Computed values

Formula	Symmetry	Method	Lattice constant a [Å]	Lattice constant c [Å]	Density [g/cm³]	Mean distance to the nearest neighbour [Å]
rhombohedral Fe₅Co₃Pt₂	#166	GGA-PBE	4.166	25.44	11.02	2.458